Calculated properties

With r²SCAN+rVV10, we obtain for MnTi3Se6S2 (C2/m) a net magnetic moment of 0.0 μB/atom.
With r²SCAN+rVV10, we obtain for La2Co2S5 (Cmc2_1) a net magnetic moment of 0.0 μB/atom.
With r²SCAN, we obtain for Si3B22C4 (Cm) a formation energy of 0.0 eV/atom.
Calculations on LuVN2 (R-3m) with PBEsol+DMFT at 600 K, paramagnetic yield a mass enhancement by DMFT of 2.07, an electronic heat capacity coefficient γ by DMFT, per formula unit of 11.0 mJ/(mol K²), a largest instantaneous local moment along one axis by DMFT of 1.90 μB, a paramagnet's largest lasting local moment along one axis by DMFT of 0.87 μB and a paramagnet's gap by DMFT of 0.0 eV.
With r²SCAN, we obtain for PuFe2 (Fd-3m) a volume of 16 Å³/atom.
Calculations on CaMn3Ge (Pm) with r²SCAN yield a density of 4.35 g/cm³, an energy above competing phases of 361 meV/atom, a cohesive energy of 3.14 eV/atom and a states at Fermi level of 0.59 per eV per atom.
With r²SCAN, we obtain for the (211) surface of Co3Rh (Fm-3m) (remark: perhaps lowered by a distortion) a surface energy of 2.4 J/m2.
With r²SCAN, we obtain for MnFe2CoBe8 (P-4m2) a largest atomic moment of 2.71 μB, a magnetisation of 0.94 T, a size of the spin polarisation at Fermi level of 28 % and a lead of parallel spins over the best other order of 63 meV per magnetic atom.
Calculations on BaYCuO3 (Pnma) with r²SCAN yield a density of 5.29 g/cm³, an energy above competing phases of 71 meV/atom and a cohesive energy of 5.74 eV/atom.
With r²SCAN, we obtain for ScNi4Si3 (Amm2) a volume of 13 Å³/atom.
With r²SCAN+U+rVV10, we obtain for RuV2O6 (P2_1/c) a formation energy of -2.0 eV/atom.
With r²SCAN, we obtain for Co3CuAl4 (Im-3m) (remark: the magnetic order is undecided) a largest atomic moment of 0.79 μB, a magnetisation of 0.25 T, a size of the spin polarisation at Fermi level of 16 % and a lead of parallel spins over the best other order of 0.0 meV per magnetic atom.
Calculations on Y2Co3Ni (R-3m) with r²SCAN yield a net magnetic moment of 0.5 μB/atom.
With r²SCAN, we obtain for V2Fe4ZnSi (P4/mmm) a shear modulus of 102 GPa and a Young's modulus of 253 GPa.
With r²SCAN+rVV10, we obtain for Ga2C4N4(N2)(CN2)2 (Cmcm) a net magnetic moment of 0.0 μB/atom.
Calculations on Ni3GaAs3 (Pmn21) with r²SCAN+rVV10 yield a density of 7.52 g/cm³, an energy above competing phases of 81 meV/atom, a cohesive energy of 4.12 eV/atom and a states at Fermi level of 0.29 per eV per atom.
Calculations on Ru2VO5 (P2/c) with r²SCAN+U yield a largest atomic moment of 1.24 μB, a magnetisation of 0.00 T and a size of the spin polarisation at Fermi level of 100 %.
With r²SCAN, we obtain for PdAl2O4 (Imma) a largest atomic moment of 1.24 μB, a magnetisation of 0.00 T and a lead of parallel spins over the best other order of -40 meV per magnetic atom.
Calculations on Co2VGe (Fm-3m) with r²SCAN yield a largest atomic moment of 1.20 μB, a magnetisation of 0.75 T, a size of the spin polarisation at Fermi level of 100 % and a lead of parallel spins over the best other order of 94 meV per magnetic atom.
Calculations on Ba3LaCuAs4 (P2/c) (spin polarization neglected) with r²SCAN yield a volume of 32 Å³/atom.
Calculations on TeSe2 (P-3m1) with G0W0 from HSE06 with spin-orbit coupling yield an inversion energy by G0W0 (negative if inverted) of 0.24 eV and a margin of the class by G0W0 of 0.24 eV.
With r²SCAN, we obtain for SrPtSe2 (C2/m) a formation energy of -1.3 eV/atom.
Calculations on ZnHfMoO6 (Pnc2) with r²SCAN yield a formation energy of -2.5 eV/atom.
Calculations on Er(OH)Se (Pnma) with r²SCAN+rVV10 yield a formation energy of -2.2 eV/atom.